Simulation summary

Task: estimate the r²SCAN result for La2AgAu3In4 intermetallic (space group #115).
Answer: 5d orbital population per Au atom (occupied states) 9.6, Au 5d-band center vs. EF (occupied states) -4.89 eV, 5s orbital population per In atom (occupied states) 1.2, In 5s-band center vs. EF (occupied states) -5.78 eV, 5p orbital population per In atom (occupied states) 2.3 and In 5p-band center vs. EF (occupied states) -2.68 eV

Q: What does r²SCAN give for Cu6GaO8Br (space group Fm-3m)?
A: The 4p orbital population per Br atom (occupied states) is 5.7, the occupied Br 4p band center relative to the valence band maximum is -2.47 eV, the 2p orbital population per O atom (occupied states) is 5.0 and the occupied O 2p band center relative to the valence band maximum is -4.41 eV.

Q: What does r2SCAN+U give for the sodium neptunium iodide NaNpI6 (space group #148)?
A: The 6d orbital population per Np atom (occupied states) is 2.4, the 5f orbital population per Np atom (occupied states) is 3.9, the occupied Np 5f band center relative to the valence band maximum is -1.31 eV, the 5p orbital population per I atom (occupied states) is 5.2 and the occupied I 5p band center relative to the valence band maximum is -1.19 eV.

Task: estimate the r²SCAN result for CaAu2InAl intermetallic (space group #129).
Answer: 5d orbital population per Au atom (occupied states) 9.6, Au 5d-band center vs. EF (occupied states) -5.25 eV, 5s orbital population per In atom (occupied states) 1.3, In 5s-band center vs. EF (occupied states) -5.68 eV, 5p orbital population per In atom (occupied states) 2.5 and In 5p-band center vs. EF (occupied states) -3.12 eV

Q: What does r²SCAN give for Ti3PtBe8 intermetallic (space group #160)?
A: The 3d orbital population per Ti atom (occupied states) is 2.8, the Ti 3d-band center vs. EF (occupied states) is -1.77 eV, the 5d orbital population per Pt atom (occupied states) is 8.7 and the Pt 5d-band center vs. EF (occupied states) is -4.81 eV.

Task: estimate the r²SCAN result for CsLiAm2O4 (space group Cmcm).
Answer: 5p orbital population per Cs atom (occupied states) 5.8, Cs 5p-band center vs. EF (occupied states) -9.57 eV, 6d orbital population per Am atom (occupied states) 1.3, Am 6d-band center vs. EF (occupied states) -4.32 eV, 5f orbital population per Am atom (occupied states) 6.3 and Am 5f-band center vs. EF (occupied states) -1.00 eV

Task: estimate the r²SCAN result for AgIn4Sn intermetallic (space group #70).
Answer: 4d orbital population per Ag atom (occupied states) 9.8, Ag 4d-band center vs. EF (occupied states) -5.00 eV, 5s orbital population per In atom (occupied states) 1.3, In 5s-band center vs. EF (occupied states) -4.80 eV, 5p orbital population per In atom (occupied states) 1.8 and In 5p-band center vs. EF (occupied states) -3.66 eV

Task: estimate the r²SCAN result for ordered SrIn0.75Ga0.25 (space group #25).
Answer: 4p orbital population per Ga atom (occupied states) 2.8 and Ga 4p-band center vs. EF (occupied states) -1.27 eV

Q: What does r2SCAN+rVV10 give for C24H16HgMn2N4S6Sb2 (space group #2)?
A: The 5p orbital population per Sb atom (occupied states) is 2.1, the occupied Sb 5p band center relative to the valence band maximum is -3.33 eV, the 3p orbital population per S atom (occupied states) is 4.8 and the occupied S 3p band center relative to the valence band maximum is -2.58 eV.

Task: estimate the r²SCAN result for the sodium palladium oxide Na2Pd3O4 (space group #71).
Answer: 4d orbital population per Pd atom (occupied states) 8.6, occupied Pd 4d band center relative to the valence band maximum -3.04 eV, 2p orbital population per O atom (occupied states) 5.0 and occupied O 2p band center relative to the valence band maximum -4.76 eV

Q: What does r2SCAN+rVV10 give for Ba2GeSb2 (space group #14)?
A: The 5p orbital population per Ba atom (occupied states) is 6.0, the occupied Ba 5p band center relative to the valence band maximum is -13.64 eV, the 4s orbital population per Ge atom (occupied states) is 1.5, the occupied Ge 4s band center relative to the valence band maximum is -8.79 eV, the 4p orbital population per Ge atom (occupied states) is 2.9 and the 5s orbital population per Sb atom (occupied states) is 1.7.

Task: estimate the r²SCAN result for LaIrGe3 (space group I4mm).
Answer: 5d orbital population per La atom (occupied states) 2.1, La 5d-band center vs. EF (occupied states) -3.25 eV, 4f orbital population per La atom (occupied states) 0.2, La 4f-band center vs. EF (occupied states) -1.83 eV, 5d orbital population per Ir atom (occupied states) 8.1 and Ir 5d-band center vs. EF (occupied states) -3.41 eV

Q: What does r2SCAN+rVV10 give for Sr10Bi3Sb3 (space group P-62m)?
A: The 6s orbital population per Bi atom (occupied states) is 1.8, the Bi 6s-band center vs. EF (occupied states) is -10.82 eV, the 6p orbital population per Bi atom (occupied states) is 4.9, the Bi 6p-band center vs. EF (occupied states) is -2.24 eV, the 5s orbital population per Sb atom (occupied states) is 1.8 and the Sb 5s-band center vs. EF (occupied states) is -9.18 eV.

Q: What does r²SCAN give for Sc3NiRh2Ga3 intermetallic (space group #189)?
A: The 3d orbital population per Sc atom (occupied states) is 1.8, the Sc 3d-band center vs. EF (occupied states) is -2.26 eV, the 3d orbital population per Ni atom (occupied states) is 8.9, the Ni 3d-band center vs. EF (occupied states) is -2.03 eV, the 4d orbital population per Rh atom (occupied states) is 8.4 and the Rh 4d-band center vs. EF (occupied states) is -2.70 eV.

Q: What does r²SCAN give for Ba2MgZn4Al3 (space group P-4m2)?
A: The 5p orbital population per Ba atom (occupied states) is 6.0, the Ba 5p-band center vs. EF (occupied states) is -13.35 eV, the 3d orbital population per Zn atom (occupied states) is 10, the Zn 3d-band center vs. EF (occupied states) is -7.29 eV, the 3p orbital population per Al atom (occupied states) is 3.3 and the Al 3p-band center vs. EF (occupied states) is -1.94 eV.

Task: estimate the r²SCAN result for the erbium iron germanide Er3FeGe3 (space group #63).
Answer: 5d orbital population per Er atom (occupied states) 2.2, Er 5d-band center vs. EF (occupied states) -2.27 eV, 3d orbital population per Fe atom (occupied states) 6.6, Fe 3d-band center vs. EF (occupied states) -2.63 eV, 4s orbital population per Ge atom (occupied states) 1.3 and Ge 4s-band center vs. EF (occupied states) -8.91 eV

Task: estimate the r2SCAN+rVV10 result for the thallium tin sulfide Tl2SnS3 (space group #2).
Answer: 6s orbital population per Tl atom (occupied states) 1.9, occupied Tl 6s band center relative to the valence band maximum -4.08 eV, 6p orbital population per Tl atom (occupied states) 0.9, 5s orbital population per Sn atom (occupied states) 1.2, occupied Sn 5s band center relative to the valence band maximum -8.38 eV and 5p orbital population per Sn atom (occupied states) 2.0

Task: estimate the r²SCAN result for CaPd4CuSn2 intermetallic (space group #166).
Answer: 4d orbital population per Pd atom (occupied states) 9.5, Pd 4d-band center vs. EF (occupied states) -3.24 eV, 3d orbital population per Cu atom (occupied states) 9.8, Cu 3d-band center vs. EF (occupied states) -2.45 eV, 5s orbital population per Sn atom (occupied states) 1.4 and Sn 5s-band center vs. EF (occupied states) -8.02 eV

Task: estimate the r²SCAN result for Cu3Au2Zn2 intermetallic (space group #12).
Answer: 3d orbital population per Cu atom (occupied states) 9.8, Cu 3d-band center vs. EF (occupied states) -2.89 eV, 5d orbital population per Au atom (occupied states) 9.8, Au 5d-band center vs. EF (occupied states) -5.01 eV, 3d orbital population per Zn atom (occupied states) 10 and Zn 3d-band center vs. EF (occupied states) -7.85 eV

Q: What does r2SCAN+rVV10 give for C4H4Br2N2 (space group #2)?
A: The 2p orbital population per C atom (occupied states) is 2.6, the occupied C 2p band center relative to the valence band maximum is -5.59 eV, the 1s orbital population per H atom (occupied states) is 0.6, the occupied H 1s band center relative to the valence band maximum is -6.02 eV, the 2p orbital population per N atom (occupied states) is 3.3 and the occupied N 2p band center relative to the valence band maximum is -4.75 eV.

Task: estimate the r²SCAN result for the strontium palladium silicide SrPd3Si (space group #74).
Answer: 4d orbital population per Pd atom (occupied states) 9.4, Pd 4d-band center vs. EF (occupied states) -3.07 eV, 3p orbital population per Si atom (occupied states) 3.0 and Si 3p-band center vs. EF (occupied states) -3.40 eV

Task: estimate the r2SCAN+U result for ordered spinel NiLi2Ge3O8.
Answer: 3d orbital population per Ni atom (occupied states) 8.2, occupied Ni 3d band center relative to the valence band maximum -2.25 eV, 4s orbital population per Ge atom (occupied states) 0.6, occupied Ge 4s band center relative to the valence band maximum -7.77 eV, 4p orbital population per Ge atom (occupied states) 0.9 and occupied Ge 4p band center relative to the valence band maximum -4.84 eV

Q: What does r²SCAN give for Ca2MnRh3As4 (space group P-4m2)?
A: The 3d orbital population per Mn atom (occupied states) is 5.6, the Mn 3d-band center vs. EF (occupied states) is -3.13 eV, the 4d orbital population per Rh atom (occupied states) is 8.4, the Rh 4d-band center vs. EF (occupied states) is -2.76 eV, the 4s orbital population per As atom (occupied states) is 1.7 and the As 4s-band center vs. EF (occupied states) is -11.75 eV.

Q: What does r²SCAN give for the lithium silver technetium chloride Li2AgTcCl8 (space group #12)?
A: The 4d orbital population per Ag atom (occupied states) is 9.5, the occupied Ag 4d band center relative to the valence band maximum is -3.14 eV, the 4d orbital population per Tc atom (occupied states) is 5.1, the occupied Tc 4d band center relative to the valence band maximum is -3.29 eV, the 3p orbital population per Cl atom (occupied states) is 5.5 and the occupied Cl 3p band center relative to the valence band maximum is -2.48 eV.